Q: What does r2SCAN give for an In atom (bonded to 4 O; 3.33 Å from the defect) at interstitial H (charge +1; as a hydroxyl; nearest metals In at 2.8 Å, In at 2.8 Å, Ga at 2.8 Å, In at 2.9 Å and Ga at 2.9 Å) in a-InGaZnO4 at a low density of 4.75 g/cm³ (remark: such values missed their lab check, which had only other elements; a learned potential made the glass)?
A: The ¹¹⁵In quadrupole coupling C_Q (eQV_zz/h) is -112 MHz and the EFG asymmetry parameter η is 0.47.